DFT results

At the r²SCAN+U level, VCuO3F (P-1) shows an average partial charge on copper by Bader partitioning of 1.35 e, an average partial charge on vanadium by Bader partitioning of 2.38 e, an average partial charge on oxygen by Bader partitioning of -1.00 e and an average partial charge on fluorine by Bader partitioning of -0.74 e.
At the r2SCAN level, CuNiLa2 (Amm2) shows an interband imaginary permittivity ε″ at 0.5 eV of 68, an interband imaginary permittivity ε″ at 0.75 eV of 45, an interband imaginary permittivity ε″ at 1 eV of 39, an interband imaginary permittivity ε″ at 1.25 eV of 29, an interband imaginary permittivity ε″ at 1.5 eV of 24 and an interband imaginary permittivity ε″ at 2 eV of 19.
At the r²SCAN+U level, Co3VP4O16 (Pm) shows an energy above the convex hull of 78 meV atom⁻¹ and a calculated density of 3.75 g/cm3.
According to r2SCAN, Al4Rh2LaSr (Amm2) has a principal EFG component V_zz at the Sr site of -7.43 ×10²¹ V/m², an EFG asymmetry parameter η at the Sr site of 0.85, an absolute value of the nuclear quadrupole coupling constant of strontium of 54.8 MHz, a highest zero-field quadrupole resonance frequency of the Sr nuclei of 8.57 MHz, a principal EFG component V_zz at the La site of 9.90 ×10²¹ V/m² and an EFG asymmetry parameter η at the La site of 0.62.
At the r²SCAN+rVV10 level, Bi3CaSr (Pnna) shows a Sr 4d projected DOS at the Fermi level (states/eV per Sr atom) of 0.13, a Ca 3d projected DOS at the Fermi level (states/eV per Ca atom) of 0.10, a Bi 6s projected DOS at the Fermi level (states/eV per Bi atom) of 0.025 and a Bi 6p projected DOS at the Fermi level (states/eV per Bi atom) of 0.30.
At the r2SCAN level, CuPtCsH6 (P312) shows an electron effective mass m* of 0.71 m₀.
According to r2SCAN, GaBaF5 (P21) has an electron effective mass m* of 0.56 m₀.
According to r²SCAN+U, VSrO3 (I4/mcm) has a B/G of 1.84, a longitudinal sound velocity of 7.50 km/s, a shear sound velocity of 4.21 km/s, an average acoustic velocity of 4.69 km/s, a Debye characteristic temperature of 618 K and a κ_min of 1.7 W/(m·K).
At the r2SCAN level, MgRbPO4 (Pnma) shows a principal EFG component V_zz at the Rb site of 2.35 ×10²¹ V/m², an EFG asymmetry parameter η at the Rb site of 0.91, an absolute value of the nuclear quadrupole coupling constant of rubidium of 7.60 MHz, a highest zero-field quadrupole resonance frequency of the Rb nuclei of 4.29 MHz, a principal EFG component V_zz at the Mg site of -0.57 ×10²¹ V/m² and an EFG asymmetry parameter η at the Mg site of 0.74.
At the r²SCAN+rVV10 level, ZrNCl (R-3m) shows an electron DOS mass m_de of 2.9 m₀, an effective density of states in the conduction band at room temperature of 1.3e+20 per cm³, an E_CB2 − E_CB1 of 1.09 eV, a m_h of 1.1 m₀, a m*_DOS,h of 1.0 m₀ and a valence band effective density of states N_v at room temperature of 2.7e+19 per cm³.
At the r2SCAN level, Sn3Y10Sb3 (P-62m) shows a principal EFG component V_zz at the Sn site of 9.87 ×10²¹ V/m², an EFG asymmetry parameter η at the Sn site of 0.09, a principal EFG component V_zz at the Sb site of 8.32 ×10²¹ V/m², an EFG asymmetry parameter η at the Sb site of 0.07, an absolute value of the nuclear quadrupole coupling constant of antimony of 109 MHz and a highest zero-field quadrupole resonance frequency of the Sb nuclei of 32.8 MHz.
According to r²SCAN+rVV10, C11H11NO5Zn (P-1) has an absolute value of the nuclear quadrupole coupling constant of zinc of 16.8 MHz and a highest zero-field quadrupole resonance frequency of the Zn nuclei of 5.01 MHz.